Within PBEsol, Sn substituting for Ru at the basal ⟨a⟩ edge dislocation in Ru (elemental ruthenium) (P6$_{3}$/mmc) (1/3⟨11-20⟩(0001) slip system, line direction ξ = ⟨1-100⟩, 1 defect per 9.3 Å of line length) (remark: the same calculation in r2SCAN missed its lab check in other metals) is found to have a binding energy to the dislocation (positive = attractive) of 2.02 eV.

Within RPBE//rev-vdW-DF2, the elementary step AlCl4* → AlCl3* + Cl* at the Al/Co-terminated (110) surface of CoAl (remark: this method puts whole depositions too far uphill; a bond is so stretched that an adsorbate may be little more than its pieces) is found to have a ΔE$_{rxn}$ (species adsorbed separately) of -0.12 eV.

the Nb-on-Zr defect in suspended monolayer β-ZrNCl was studied in r2SCAN+rVV10 (remark: a shallow level, mostly set by the cell's size; depends on the cell's size; such values missed their lab check), where its transition level ε(0/+1) measured from the VBM equals 1.82 eV, its transition level ε(0/+1) measured down from the CBM equals 0.37 eV and its absolute (+1/0) transition level (vacuum level = 0) equals -5.13 eV.

Within PBEsol on r2SCAN geometries, interstitial copper (Cu$_\text{i}$) diffusion in TaSi$_{2}$ (tantalum disilicide) (P6$_{2}$22) (remark: not checked against measurements) is found to have a migration barrier E$_{m}$ (∥ [100]) of 1.58 eV, an activation energy for migration in three dimensions of 1.91 eV and a solution energy at the highest saddle point, relative to bulk Cu of 4.15 eV.

Within PBEsol on HSE06 geometries, the Ga$_\text{Si}$–C$_\text{i}$ center in diamond cubic elemental silicon (charge 0, spin 1/2, about C2v symmetry, nucleus: Si with 1 C at 1.82 Å and 3 Si at 2.33 to 2.46 Å, 1.82 Å from the atom with the most spin, mean of 2 alike) is found to have a spin-up minus spin-down electron count in the atom's Voronoi cell of 0.022 electrons.

Within r²SCAN, an In atom (bonded to 5 O at 2.11 to 2.24 Å) in low-density amorphous InGaZnO$_{4}$ (4.75 g/cm³) (pristine, quenched model 8) (remark: such values missed their lab check, which had only other elements; a learned potential made the glass) is found to have a C_Q(¹¹⁵In) of 206 MHz and a η$_{Q}$ of 0.44.

Within r2SCAN + spin-orbit coupling + Boltzmann transport with a constant mean free path, HfWSi (Pnma) (r²SCAN geometry, b < a < c setting) (remark: the same calculation in r2SCAN missed its lab check) is found to have a 1/(e·abs(mean R$_{H}$)) at 295 K of 9.96 ×10²² cm⁻³ and a Hall mobility at 295 K divided by the mean free path in nm of 0.239 cm2/V·s.

Within transition-state theory on ωB97M-V//r2SCAN+rVV10, the reaction O-H* + Mo(C6H6)2 → O-Mo(C6H6)(C6H6·H)* at a full inhibitor layer of bis(dimethylamino)dimethylsilane (bound by SiMe2(NMe2)2 + H* → SiC4H12N* + C2H7N; 2.1 per nm²) on amorphous SiO2 with 4.1 OH per nm² (1.45 nm² cell, gas at 10 Pa) (remark: not checked against measurements; a structure isn't fully relaxed; one patch of a glass that a learned potential made; the product can fall back, so it assumes a further step that takes 1 s; the slab has a lower form; with estimated vibrations) is found to have a log10 of the net rate per site in s⁻¹ at 150 °C, ignoring competing reactions of -26.1, a log10 of the net rate per site in s⁻¹ at 250 °C, ignoring competing reactions of -23.8 and a log10 of the net rate per site in s⁻¹ at 350 °C, ignoring competing reactions of -22.2.

A Zn atom (bonded to 4 O; 3.78 Å from the defect) at interstitial H (charge -1; as a hydroxyl; nearest metals Zn at 2.3 Å, Zn at 2.4 Å, Ga at 2.5 Å, Ga at 2.6 Å and In at 2.6 Å) in amorphous InGaZnO_x (In/Ga/Zn molar ratio 3/1/1) was studied in HSE06 on r2SCAN geometries (remark: such values missed their lab check; a learned potential made the glass; it may ionize in a larger cell; metals trap two of the electrons, and in HSE06 such forms are almost never as stable as charge +1), where its electric quadrupole interaction constant C_Q(⁶⁷Zn) equals 9.5 MHz.

Within r2SCAN+rVV10, boron-doped tetragonal Hf$_{0.5}$Zr$_{0.5}$O$_{2}$ (space group P42/nmc) with B on 6.25% of its cation sites and compensating vacancies on 1.56% of its O sites (relaxed lattice parameters and positions (zero stress), one Hf$_{15}$Zr$_{15}$B$_{2}$O$_{63}$ SQS, no configurational averaging) (remark: the tetragonal cell is distorted, and is tetragonal only on average) is found to have an effective coordination number (ECN) of B of 3.0, an average bond length l$_{av}$ of B of 1.395 Å, an effective coordination number (ECN) of Hf of 6.6, an average bond length l$_{av}$ of Hf of 2.133 Å, an effective coordination number (ECN) of Zr of 6.5 and an average bond length l$_{av}$ of Zr of 2.134 Å.

The reaction Hf* + 4 F* + CO(g) → Hf vacancy + HfF4(CO)(g) at a top Hf atom (originally bonded to 6 F) on amorphous HfF$_{4}$ (simulation cell with a 1.39 nm² cross-section parallel to the surface) was studied in RPBE//r2SCAN+rVV10 (remark: not checked against measurements; one site of one small amorphous model), where its overall ΔE per removed atom equals 0.60 eV.

Within r2SCAN-D4//ωB97X-D3(BJ), the gas-phase dissociative ionization e⁻ + TaCl3(NMe2) → TaCl3⁺ + NMe2 + 2 e⁻ (remark: not checked against measurements) is found to have a thermochemical threshold E$_{th}$(0 K) of 11.16 eV.

Within scalar-relativistic CCSD(T), a two-atom system of uncharged Ga and Pd in free space (state: lowest found, energy reference: free atoms) (remark: not checked against measurements) is found to have an interaction energy at a separation of 0.7 Å of 642.5 eV, an interaction energy at a separation of 0.8 Å of 390.4 eV, an interaction energy at a separation of 0.9 Å of 244.9 eV, an interaction energy at a separation of 1 Å of 155.4 eV, an interaction energy at a separation of 1.1 Å of 98.01 eV and an interaction energy at a separation of 1.2 Å of 60.21 eV.

an extra Zn atom in silicon-rich hydrogenated amorphous silicon nitride (SiN:H) with 13% H (charge 0, mean over cells) was studied in r2SCAN+rVV10 on r2SCAN geometries (remark: not checked against measurements; the glass is a bond-switching model), where its barrier to diffuse 10 Å from its lowest-energy site equals 2.34 eV.

Within rev-vdW-DF2, CH$_{3}$NH on the Ru/Si-terminated CsCl-type RuSi(110) surface is found to have a nearest-neighbour N_ads–Si_surf distance of 1.84 Å, a nearest-neighbour N_ads–Ru_surf distance of 2.27 Å, a d_C–H of the adsorbed species of 1.10 Å, a d_C–N of the adsorbed species of 1.48 Å and a d_N–H of the adsorbed species of 1.02 Å.

The Al$_\text{Si}$–O$_\text{i}$ center in 4H-carborundum (4H polytype, charge 0, spin 1/2, on the quasi-cubic site of Si, about Cs symmetry, nucleus: Si with 4 C at 1.82 to 1.88 Å, 1.82 Å from the atom with the most spin, mean of 2 alike) was studied in r2SCAN on HSE06 geometries (remark: the isotropic part lacks core polarization), where its isotropic ²⁹Si hyperfine parameter A$_{iso}$ equals 32.6 MHz and its anisotropic HF interaction constant b for ²⁹Si (defined by A∥ = a + 2b) equals 1.03 MHz.